Crystal & Case & Method & Remark & Segregation energy from an interstitial site in bulk Ru (negative if bound) (most stable site) [eV] \\
\hline
B impurity at the coincidence-matched Ru(0001)/Ta(110) (bcc) heterointerface & 1 solute per 0.76 nm², 6:5 surface unit cell match, twist angle 19.5°, Ta strain 0.2% and -1.8% & RPBE & not checked against measurements; an idealized interface, with no sites tried inside the Ta & -1.04 \\